{"compound": "orthorhombic SnNiSb", "space_group": "Pmn21, orthorhombic", "system": "(010) face, d_slab = 10.9 Å", "method": "PBEsol", "work function [eV]": 4.4}
{"compound": "monoclinic Ti2Hf2Se5Te3", "space_group": "Pm, monoclinic", "system": "nanosheet, 2L", "method": "LDA", "density of states within about 0.2 eV of the Fermi level [states/eV per atom]": 0.317}
{"compound": "PbCa2Br6", "system": "substitutional Cl impurity at the Br site (next to 1 Ca and 2 Pb) in a sheet, 1-in-18 replacement", "method": "PET-OMat-S (machine-learned potential)", "substitution energy [eV]": -0.4}
{"compound": "Fe2CrCSn", "space_group": "P4/mmm", "system": "Mn substituting for Cr, 25% Mn", "method": "AM05", "density of states within about 0.4 eV of the Fermi level [states/eV per atom]": 0.969, "spin polarisation near the Fermi level [%]": -24.47, "net spin moment of the cell [μB]": 11.74, "largest spin moment on one atom [μB]": 1.672}
{"compound": "Mn2Ni4Au2N", "space_group": "I4/mmm", "method": "HSE06", "remark": "not the ground state; doubtful: it includes the strain energy of another functional's geometry", "formation energy [eV/atom]": -0.2}
{"compound": "In2GaP2As", "space_group": "Cm", "system": "(010) surface, 4.1 Å film", "method": "HSE03", "remark": "doubtful: it includes the strain energy of another functional's geometry", "surface energy [J/m2]": 0.5}
{"compound": "monoclinic Ni2NbTa3Si4", "space_group": "Cm, monoclinic", "method": "LDA", "remark": "doubtful: it includes the strain energy of another functional's geometry", "energy of mixing from Nb2NiSi2 and Ta2NiSi2 in the Immm structure [meV/atom]": -0.773}
{"compound": "triclinic Mo4Ti3HfC8", "space_group": "P-1, triclinic", "system": "substitutional Si impurity at the C site (site 2 of 3), 1-in-24 replacement", "method": "PBEsol", "remark": "doubtful: the cell isn't fully relaxed", "substitution energy [eV]": 2.8}
{"compound": "La2NiAgZn", "space_group": "P21/m", "method": "HSE06", "density of states within about 0.2 eV of the Fermi level [states/eV per atom]": 0.659}
{"compound": "monoclinic ordered Ba0.125Ca0.875Pb2", "space_group": "Pm, monoclinic", "method": "r2SCAN", "remark": "doubtful: the cell and its end members may not have kept one structure", "energy of mixing from BaPb2 and CaPb2 in the Pnma structure [meV/atom]": 11.98}
{"compound": "orthorhombic KO2Cl", "space_group": "Cmcm, orthorhombic", "system": "substitutional Se impurity at the Cl site, 1-in-8 replacement", "method": "r2SCAN+D3(BJ)-ATM", "net spin moment of the cell [μB]": 1}
{"compound": "hexagonal PtY2Si3", "space_group": "P6/mmm, hexagonal", "system": "substitutional Al impurity at the Pt site, 1-in-4 replacement", "method": "r2SCAN", "density of states within about 0.4 eV of the Fermi level [states/eV per atom]": 0.287}
{"compound": "rhombohedral Ag2TeCl6", "space_group": "R-3, rhombohedral", "system": "nanosheet, 2L", "method": "LDA", "electron affinity [eV]": 4.8}
{"compound": "Mg2ScSn3", "system": "(100) film, about 9 Å thick ({110} on the underlying tetragonal axes), with In for the outermost Mg", "method": "HISS", "density of states within about 0.2 eV of the Fermi level [states/eV per atom]": 0.453}
{"compound": "triclinic V2Zr5C2N5", "space_group": "P1, triclinic", "system": "neutral N monovacancy (site 2 of 5), 28 atoms/cell", "method": "r2SCAN", "remark": "doubtful: the cells may differ in a second way, such as a distortion that only some of them made, so their differences needn't come from the stated change", "largest shift of a host atom [Å]": 0.142}
{"compound": "trigonal PtRhLa2P2", "space_group": "P3m1, trigonal", "system": "neutral La monovacancy, 54 atoms/cell", "method": "mBEEF", "density of states within about 0.4 eV of the Fermi level [states/eV per atom]": 0.437}
{"compound": "monoclinic ZnSc6Se5", "space_group": "C2/m, monoclinic", "system": "(010) face, d_slab = 11.4 Å", "method": "HSE06", "work function [eV]": 2.8}
{"compound": "cubic TaH2", "space_group": "Fm-3m, cubic", "system": "(111) face, d_slab = 10.4 Å", "method": "r2SCAN", "distance between the film's outermost nuclei [Å]": 9.329, "shortest distance between two atoms [Å]": 1.871}
{"compound": "triclinic Pb2Ga19N9P12", "space_group": "P1, triclinic", "system": "dopants on nearby sites", "method": "r2SCAN", "remark": "doubtful: the cells may differ in a second way, such as a distortion that only some of them made, so their differences needn't come from the stated change", "interaction energy of the pair (negative for attraction) [eV]": -3.155}
{"compound": "tetragonal CoFeLaB2", "space_group": "I-4m2, tetragonal", "system": "neutral antisite Co on the B sublattice, 25-atom supercell, referenced to the pure elements", "method": "r2SCAN+rVV10", "formation energy [eV]": 3.0}
{"compound": "PtIn2", "space_group": "Fm-3m", "system": "V substituting for Pt, 1 in 8", "method": "PET-OMat-S (machine-learned potential)", "substitution energy [eV]": 3.0}
{"compound": "triclinic NbTaFeS6", "space_group": "P1, triclinic", "method": "PET-OMat-S+D3(BJ) (machine-learned potential)", "volume [Å³/atom]": 17}
{"compound": "orthorhombic GaInS3", "space_group": "Cmc21, orthorhombic", "system": "nanosheet, 2L", "method": "rev-vdW-DF2", "electron effective mass [m_e]": 0.23}
{"compound": "monoclinic TaMg2N3", "space_group": "C2/c, monoclinic", "system": "(110) face, d_slab = 5.0 Å", "method": "PBEsol", "electron affinity [eV]": 2.6}
{"compound": "AgCd2AlS4", "space_group": "I-42m", "system": "(100) surface, 5.7 Å film", "method": "r2SCAN", "surface energy [J/m2]": 0.7}
{"compound": "CrSi", "space_group": "P4/nmm", "system": "neutral Si vacancy, 32-atom cell, Cr-rich", "method": "PET-OMat-S (machine-learned potential)", "formation energy [eV]": 1.5}
{"compound": "orthorhombic KIO2F2", "space_group": "Pca21, orthorhombic", "system": "(100) face, d_slab = 8.3 Å", "method": "PBEsol", "calculated band gap [eV]": 3.9}
{"compound": "CoPS", "space_group": "P21/c", "system": "(110) surface, 11.3 Å film", "method": "HSE06", "electron affinity [eV]": 4.7}
{"compound": "rhombohedral AlScY6N8", "space_group": "R-3m, rhombohedral", "system": "neutral Cu interstitial defect, 48 atoms/cell", "method": "HSE06", "calculated widest gap near the Fermi level [eV]": 1.122, "calculated gap between filled and empty levels [eV]": 0.000}
{"compound": "A15 Cr3Si", "system": "substitutional Nb impurity at the Si site, 1-in-8 replacement", "method": "PBEsol", "substitution energy [eV]": 3.4}
{"compound": "Hg3S2Se", "space_group": "Cm", "system": "neutral Se vacancy, 36-atom cell, from the pure elements", "method": "HSE06", "remark": "doubtful: it includes the strain energy of another functional's geometry", "formation energy [eV]": 1.8}
{"compound": "cubic AlCo2Mn", "space_group": "Fm-3m, cubic", "method": "r2SCAN+rVV10", "density of states within about 0.4 eV of the Fermi level [states/eV per atom]": 0.722, "spin polarisation near the Fermi level [%]": 27.40, "largest spin moment on one atom [μB]": 2.894}